Compound  Space group  Method  Lowest optical phonon at the zone centre (negative if imaginary) [cm⁻¹]
trigonal PtLaI  P-3m1, No. 164  MACE-MPA-0+D3(BJ) (machine-learned potential)  37.87
Ti2CuPtGa2  P-6m2  DFT (PBEsol)  81.19
Sr2AgZn  Amm2  hybrid DFT (HSE06)  79.60
C15 Co2Nb  Fd-3m, No. 227  MACE-MPA-0 (machine-learned potential)  72.61